| crystal | space group | functional | result |
|---|---|---|---|
| Al$_{4}$ZnAu$_{3}$Ca$_{2}$ | P$\bar{4}$m2 | r2SCAN | distance between the nearest gold and aluminum atoms 2.51 angstrom; distance between the nearest zinc and aluminum atoms 2.58 angstrom; distance between the nearest calcium and aluminum atoms 3.28 angstrom |
| Rb2Cd2Be3F12 | P213 | r2SCAN | distance between the nearest beryllium and fluorine atoms 1.54 angstrom; distance between the nearest cadmium and fluorine atoms 2.21 angstrom; distance between the nearest rubidium and fluorine atoms 2.94 angstrom |